With hybrid DFT (HSE06), we obtain for the (100) Pd2Al surface (space group I4/mmm, tetragonal) (film thickness 13.2 Å) a work function of 4.27 eV.
Calculations on Mg3La2Co2 (space group C2/m) with DFT (r2SCAN) yield a volume of 23.0 Å³ per atom.
Calculations on a neutral molybdenum-on-niobium antisite defect (Mo_Nb) (site 1 of 2) in Nb2MoVS8 (space group Pmm2, orthorhombic) (24 atoms per supercell) with r²SCAN+D3(BJ) yield a density of states within about 0.4 eV of the Fermi level of 0.272 states/eV per atom, a spin polarisation near the Fermi level of -23.63 %, a net spin moment of the cell of 3.892 μB and a largest spin moment on one atom of 1.236 μB.
Calculations on Pd3Se8 (space group R-3, rhombohedral) with vdW-DF2 yield a density of states within about 0.4 eV of the Fermi level of 0.566 states/eV per atom.
With DFT (r2SCAN), we obtain for palladium incorporated on the silver sublattice (Pd_Ag) in Sr4Ag (space group R-3m, rhombohedral) (1-in-7 replacement) a substitution energy of -1.13 eV.
Calculations on a neutral vacancy on the aluminum sublattice (V_Al) (next to 8 Al, 1 Ca and 5 Ni) in CaNi5Al7 (space group Imm2, orthorhombic) (pure-element reservoirs, 26-atom supercell) with DFT (LDA) (remark: doubtful: it includes the strain energy of another functional's geometry) yield a formation energy of 2.45 eV.
Calculations on the (10-10) Ba2Ag surface (space group P-3m1, trigonal) (film thickness 8.2 Å) with DFT-PBEsol yield a work function of 2.33 eV.
Calculations on titanium incorporated on the vanadium sublattice (Ti_V) in VPd6In (space group P4/mmm, tetragonal) (1-in-4 replacement) with TM yield a density of states within about 0.4 eV of the Fermi level of 0.611 states/eV per atom, a spin polarisation near the Fermi level of 17.97 %, a net spin moment of the cell of 1.582 μB and a largest spin moment on one atom of 0.935 μB.
Calculations on the (110) Y5RuIr4 surface (space group P4/mmm, tetragonal) (film thickness 9.6 Å) with DFT (r2SCAN) yield a work function of 3.64 eV.
With v2-sregTM, we obtain for the (0001) Ta4Nb3 surface (space group R-3m, rhombohedral) (film thickness 6.6 Å) a work function of 3.88 eV.
With SCAN+rVV10, we obtain for the (001) ordered PbS0.8Se0.2 surface (space group I4/m, tetragonal) (film thickness 11.9 Å) a calculated smallest direct gap of 1.567 eV.
With hybrid DFT (HSE06), we obtain for the (010) Fe3B4 surface (space group Immm, orthorhombic) (film thickness 5.9 Å) (remark: doubtful: it includes the strain energy of another functional's geometry) a surface energy of 2.64 J/m².
With r²SCAN+SOC, we obtain for the (001) BaTeS3 surface (space group Pnma, orthorhombic) (film thickness 22.0 Å) (remark: doubtful: it includes the strain energy of another functional's geometry) a surface energy of 0.30 J/m².
Calculations on a neutral vacancy on the tantalum sublattice (V_Ta) in TaNiSi (space group P-62m, hexagonal) (27 atoms per supercell) with TM yield a density of states within about 0.4 eV of the Fermi level of 0.580 states/eV per atom.
With r²SCAN+rVV10, we obtain for a 2D sheet of Sn2PtS6 (space group C2/m, monoclinic) (2-layer-thick film) an electron effective mass of 0.70 electron masses.
Calculations on a neutral vacancy on the tungsten sublattice (V_W) in TaW2Mo (space group Fm-3m, cubic) (pure-element reservoirs, 32-atom supercell) with r²SCAN+rVV10 (remark: doubtful: it includes the strain energy of another functional's geometry) yield a formation energy of 3.82 eV.
Calculations on the (110) Pt2PdCu3 surface (space group P4/mmm, tetragonal) (film thickness 7.7 Å) with hybrid DFT (HSE06) yield a work function of 5.14 eV.
Calculations on In2Al4P5As (space group P3m1, trigonal) with DFT (LDA) yield a bulk modulus of 81 GPa.
With DFT (LDA), we obtain for the (11-20) surface of SrCaAu2Zn2 (space group P-3m1) (4.5 Å film) (remark: doubtful: it includes the strain energy of another functional's geometry) a surface energy of 1.18 J/m².
Calculations on Ca6SeTe5 (space group C2/m, monoclinic) with DFT-PBEsol yield a formation energy of -1.71 eV per atom.
With DFT-PBEsol, we obtain for a neutral barium-on-strontium antisite defect (Ba_Sr) (next to 6 Ba and 6 Sr) in Ba2Sr7 (space group P-31m, trigonal) (27-atom supercell, Ba-rich conditions) a formation energy of 0.04 eV.
With DFT (LDA), we obtain for the (11-20) CdInSbS surface (space group R3m, rhombohedral) (film thickness 6.6 Å) (remark: doubtful: it includes the strain energy of another functional's geometry) a surface energy of 0.43 J/m².
With r²SCAN+rVV10, we obtain for K2MnH6 (space group Fm-3m, cubic) a formation energy of -0.23 eV per atom.
With r²SCAN+rVV10, we obtain for the (010) ordered Sc0.6In0.2Ga0.2N surface (space group Imm2, orthorhombic) (film thickness 9.0 Å) a surface energy of 1.34 J/m².